{"formula": "Si (silicon)", "sg": "Fd3̄m, No. 227", "case": "periodically ordered alloy containing 1 B_Si per 16 Si lattice sites, charge-neutral Si₁₅B cell with F4̄3m symmetry, sheared on the (111) plane in the [112̄] direction, remaining stresses relaxed to zero", "xc": "r²SCAN", "normal strain εn across the shear plane at γ = 42% [%]": 1.2}
{"formula": "(110) surface of MgF₂", "case": "reaction Mg* + 2 F* + Hhfac(g) → Mg vacancy + MgF(hfac)(g) + HF(g) at a top Mg atom (originally bonded to 5 F), cell area 1.58 nm²", "xc": "ωB97M-V//r²SCAN+rVV10", "remark": "r2SCAN+rVV10 missed its lab check on which materials etch", "overall reaction energy per removed atom [eV]": 5.05}
{"formula": "reactant complex of the gas-phase ligand exchange Ir(acac)(CO)2 + AlI3 → IrI(CO)2 + Al(acac)I2", "case": "singlet; acac: acetylacetonate", "xc": "r²SCAN-D4//ωB97X-D3(BJ)", "remark": "not checked against measurements", "ΔH(298 K) relative to separated reactants [kJ/mol]": -80.1}
{"formula": "gas-phase reaction Hf(CH3O)(MeCp)2(CH3) + cyclo[OSiH2OSiH2] → Hf(OSiH2OSiH2OCH3)(MeCp)2(CH3)", "case": "second reactant: a molecular model of a siloxane ring of two Si; surface modeled: silica", "xc": "transition-state theory with Eckart tunneling on ωB97M-V//ωB97X-D3(BJ)", "remark": "not checked against measurements; in ωB97M-V at 300 °C it's limited by collisions, so only an upper bound; overstated, as the saddle lies below the reactants", "log10 rate constant (cm3 molecule-1 s-1, 100 °C, high-P limit)": -9.6, "log10 rate constant (cm3 molecule-1 s-1, 200 °C, high-P limit)": -9.5, "log10 rate constant (cm3 molecule-1 s-1, 300 °C, high-P limit)": -9.5, "log10 rate constant (cm3 molecule-1 s-1, 400 °C, high-P limit)": -9.7}
{"formula": "amorphous indium gallium zinc oxide with an atomic ratio of In:Ga:Zn = 3:1:2", "case": "In atom (bonded to 6 O; 2.68 Å from the defect) at interstitial H (charge -1; as a hydroxyl; nearest metals Ga at 2.3 Å, In at 2.7 Å, In at 2.7 Å, Zn at 3.1 Å and In at 3.2 Å)", "xc": "r²SCAN", "remark": "not checked against measurements; a learned potential made the glass; metals trap two of the electrons, and in HSE06 such forms are almost never as stable as charge +1; includes a lasting rearrangement of the glass; without the cell's charged background, about 0.2 eV higher per unit of positive charge; with the core hole its sign may differ", "initial-state indium 1s core-electron binding energy minus its mean value in the film without defects [eV]": -0.23, "In 1s BE shift (initial state only, same atom, defective minus pristine) [eV]": 0.05}
{"formula": "ligand-transfer intermediate in the gas-phase reaction MoOCl₄ + AlH(CH₃)₂ → MoH(O)Cl₃ + Al(CH₃)₂Cl", "case": "spin multiplicity 1, containing both the breaking and the forming bonds", "xc": "r²SCAN-D4//ωB97X-D3(BJ) (ωB97X-V for some structures)", "remark": "not checked against measurements", "ΔH(298 K) relative to separated reactants [kJ/mol]": -104.3}
{"formula": "bond scission of adsorbed CH₃F that gives CH₃* and F* on rhodium (111)", "xc": "harmonic transition-state theory on optB88-vdW//rev-vdW-DF2", "remark": "the same calculation in rev-vdW-DF2 missed its lab check on barriers; only an estimate, as no saddle converged", "log10 of the forward rate coefficient in s⁻¹ at 200 °C": 1.6, "log10 of the forward rate coefficient in s⁻¹ at 300 °C": 3.2, "log10 of the forward rate coefficient in s⁻¹ at 400 °C": 4.4, "log10 kb (s⁻¹ per site, unit coverages) at 300 °C": 1.0, "log10 of the probability of reaction per surface impingement from the gas at 300 °C": -8.7}
{"formula": "low-cristobalite SiO₂ (101) facet terminated by single silanols at 4.9/nm²", "case": "adsorbed product of the step O-H* + Zr(NMe2)4 → O-Zr(NMe2)3* + HNMe2, adsorbed at an areal density of 0.61/nm²", "xc": "r²SCAN on r²SCAN+rVV10 geometries", "remark": "the product may have lower forms", "vacuum level with the adsorbate relative to that of the adsorbate-free surface [eV]": -0.48}
{"formula": "a-Ga-Zn-O (cation ratio Ga:Zn = 1:1)", "case": "O atom (neighbours Ga at 1.84 Å (which has 4 O), Ga at 1.87 Å (3 O), Zn at 1.96 Å (3 O); 3.02 Å from the defect) at an O vacancy holding two H (charge +1; as H2; the missing O was bonded to 2 Ga and 2 Zn; nearest metals Ga at 1.9 Å, Zn at 2.4 Å, Zn at 3.0 Å, Zn at 3.0 Å and Ga at 3.1 Å)", "xc": "HSE06 on r²SCAN geometries", "remark": "a learned potential made the glass; this form is never the stable one in HSE06", "spin-up minus spin-down s-electron count in the atomic PAW sphere [electrons]": 0.018, "atomic p spin population (PAW sphere) [electrons]": 0.052}
{"formula": "SrRuO₃/t-BaTiO₃ (P4mm)/SrRuO₃ (001) junction with SrO-terminated electrodes at zero bias (short circuit)", "case": "17 cation planes thick, ending in TiO2, at -3% biaxial strain, cubic perovskite SrRuO3 strained to fit the film, abrupt single-domain model, at the interface that the polarization points away from", "xc": "r²SCAN+rVV10", "remark": "not checked against measurements", "2D density of Ti(film)···Sr(electrode) close contacts [per nm²]": 27.0, "minimum distance between Ti in the film and Sr in the electrode [Å]": 3.36, "average Ti–Sr contact length (Ti in the film, Sr in the electrode) [Å]": 3.36, "2D density of Ba(film)···Sr(electrode) close contacts [per nm²]": 6.8, "minimum distance between Ba in the film and Sr in the electrode [Å]": 4.02, "average Ba–Sr contact length (Ba in the film, Sr in the electrode) [Å]": 4.02}
{"formula": "dissociation of an isolated AlH₂(OH) molecule into AlH(OH) and H⁻ upon capture of a free electron", "xc": "B2GP-PLYP-D3(BJ)//ωB97X-D3(BJ)", "remark": "not checked against measurements", "Eth (thermochemical, 0 K) [eV]": 3.00}
{"formula": "TaAs (tantalum arsenide)", "sg": "I4₁md, No. 109", "case": "unsupported nanowire of diameter 0.44 nm with its axis along [100], made, wire stoichiometry TaAs₂, 3 atoms in the 1D unit cell, temperature 300 K, axial current flow", "xc": "r²SCAN", "remark": "not checked against measurements; the relaxation wasn't fully converged; magnetic here, unlike the bulk, perhaps spuriously", "ballistic conductance Gb with EF shifted by -0.2 eV [G₀]": 2.13, "ballistic conductance Gb with EF shifted by -0.1 eV [G₀]": 2.00, "ballistic conductance Gb with EF shifted by +0.1 eV [G₀]": 1.64, "ballistic conductance Gb with EF shifted by +0.2 eV [G₀]": 1.11}
{"formula": "process ScBr₃(g) + e⁻ → ScBr₂(g) + Br⁺(g) + 2e⁻", "xc": "CCSD(T)//ωB97X-D3(BJ)", "remark": "not checked against measurements", "Eth (thermochemical, 0 K) [eV]": 16.35}
{"formula": "low-density amorphous InGaZnO₄ (5.24 g/cm³)", "case": "O atom (bonded to 1 In and 2 Ga; 3.34 Å from the defect) at interstitial H (charge +1; as a hydroxyl; nearest metals Ga at 2.5 Å, Ga at 2.6 Å, Zn at 2.6 Å, In at 2.7 Å and Ga at 2.9 Å)", "xc": "r²SCAN", "remark": "not checked against measurements; a learned potential made the glass; without the cell's charged background, about 0.2 eV higher per unit of positive charge; with the core hole its sign may differ", "initial-state oxygen 1s core-electron binding energy minus its mean value in the film without defects [eV]": 0.28, "O 1s BE shift (initial state only, same atom, defective minus pristine) [eV]": 0.31}
{"formula": "amorphous TiO₂ surface bearing 4.1 OH groups per nm²", "case": "MoCl5 adsorbed, supercell area of 1.46 nm²", "xc": "transition-state theory on rev-vdW-DF2//r²SCAN+rVV10", "remark": "not checked against measurements; includes a surface proton's move; one patch of a glass that a learned potential made", "Arrhenius activation energy for molecular desorption (250 °C) [eV]": 1.09, "log10 of the rate coefficient for molecular desorption in s⁻¹ at 150 °C": 5.3, "log10 of the rate coefficient for molecular desorption in s⁻¹ at 250 °C": 7.8, "log10 of the rate coefficient for molecular desorption in s⁻¹ at 350 °C": 9.5, "log10 of the rate coefficient for molecular desorption in s⁻¹ at 450 °C": 10.6}
{"formula": "In2O3 (Ia-3) with Si on 6.25% of the In sites (1.9×10²¹ cm⁻³)", "case": "periodic array of neutral dopants, site beside 6 O, at the undoped r2SCAN lattice, a competing form, moved to the site beside 6 O, site symmetry 2", "xc": "r²SCAN", "remark": "not checked against measurements", "energy relative to the preferred form with site symmetry -3 [eV]": 0.070, "mean nearest-neighbour distance of silicon [Å]": 2.029, "smallest interatomic separation between Si and its nearest neighbors (NN) [Å]": 1.688, "largest distance from Si to a nearest neighbor [Å]": 2.704, "distance of Si from the ideal lattice position [Å]": 0.34}
{"formula": "gas-phase reaction Zn(C2H5)Br → ZnBr + C2H5", "xc": "rev-vdW-DF2//PBE0-D3(BJ)", "remark": "not checked against measurements", "molar reaction enthalpy at 298 K [kJ/mol]": 268.9}
{"formula": "bare TiN(100)", "case": "MoCl5 adsorbed on a full inhibitor layer of acetylacetone (enol) (bound by Hacac → C5H7O2* + ½ H2; 3.4 per nm²), less one molecule per cell,, 1.78 nm² cell", "xc": "transition-state theory on optB88-vdW//r²SCAN+rVV10", "remark": "not checked against measurements; with estimated vibrations", "Arrhenius activation energy for molecular desorption (400 °C) [eV]": 2.87, "log10 of the rate coefficient for molecular desorption in s⁻¹ at 250 °C": -8.4, "log10 of the rate coefficient for molecular desorption in s⁻¹ at 400 °C": -2.2, "log10 of the rate coefficient for molecular desorption in s⁻¹ at 550 °C": 1.7}
{"formula": "a free-standing (111) film of 5 cation layers cut from polar orthorhombic (Pca21) ZrO2", "case": "polar axis c, with 1 H2O taken up on each face per 46 Å² cell", "xc": "r²SCAN+rVV10", "remark": "not checked against measurements; it may have no barrier to the lower form; only metastable", "cation interlayer distance d_1,2, counted from the positive polar face [Å]": 2.926, "cation interlayer distance d_2,3, counted from the positive polar face [Å]": 2.992, "cation interlayer distance d_3,4, counted from the positive polar face [Å]": 2.996, "cation interlayer distance d_4,5, counted from the positive polar face [Å]": 2.980}
{"formula": "bare Co(0001)", "case": "reaction Mo(CO)6 → Mo(CO)5* + CO* (dissociative adsorption), 0.84 nm² cell", "xc": "r²SCAN+rVV10", "zero-point vibrational energy (ZPVE) correction to the adsorption energy of the reactant before it reacts [eV]": -0.06, "zero-point vibrational energy (ZPVE) correction to the reaction energy of the product relative to the separated reactants [eV]": -0.08}
{"formula": "Cu₂O(100) slab with 5.6 bridge-bonded OH per nm² (native Cu oxide model)", "case": "MoCl5 adsorbed on a full inhibitor layer of butanethiol (bound by BuSH + OH* → C4H9S* + H2O; 5.6 per nm²), 10 Pa gas pressure, 1.43 nm² cell", "xc": "transition-state theory on rev-vdW-DF2//r²SCAN+rVV10", "remark": "not checked against measurements; the adsorbed precursor is ionized, so this holds only at about one per cell; with estimated vibrations", "log₁₀ of the equilibrium fractional surface coverage of the undissociated molecule at 400 °C, reactions excluded": -7.9}
{"formula": "clean Ru(0001) surface", "case": "reaction HfCp(NMe2)3 → C11H22HfN3* + H* (by C-H scission; HfCp(NMe2)3 = (cyclopentadienyl)tris(dimethylamido)hafnium) at a full inhibitor layer of pyridine (bound by pyridine → pyridine*; 2.5 per nm²), 10 Pa gas pressure, 1.57 nm² cell", "xc": "transition-state theory on r²SCAN+rVV10", "remark": "not checked against measurements; an unconfirmed saddle; with estimated vibrations", "Arrhenius activation energy at 250 °C, relative to the adsorbed state [eV]": 0.90, "log10 of the pre-exponential factor for the reaction from the adsorbed state in s⁻¹ at 250 °C": 8.4, "base-10 logarithm of the unimolecular rate constant from the adsorbed state in s⁻¹ at 250 °C": -0.3, "log10 of the reaction probability at 250 °C": -10.9}
{"formula": "gas-phase dissociation CH2CHO → CH2=C=O + H", "case": "parent molecule: vinoxy radical", "xc": "ωB97M-V//ωB97X-D3(BJ)", "remark": "not checked against measurements", "D_0 [eV]": 1.49}
{"formula": "Ruddlesden-Popper phase Sr₃Ti₂O₇ with 4 Ca substituted for Sr in a cell of 2 formula units", "case": "lowest arrangement found, stress-free, space group Cmc21", "xc": "r²SCAN+rVV10", "remark": "not checked against measurements", "mean calcium–ligand distance [Å]": 2.451, "min. Ca bond length [Å]": 2.243, "effective coordination number (ECoN) of Ca": 6.8, "maximum atomic displacement of Ca relative to its ideal position [Å]": 0.15, "mean strontium–ligand distance [Å]": 2.708, "min. Sr bond length [Å]": 2.538}